First-principles data

crystal & symmetry & case & theory & mean atomic volume [Å³/atom] \\
\hline
HfZrO4 & Pmmn & at 8 GPa & BLYP & 11.4 \\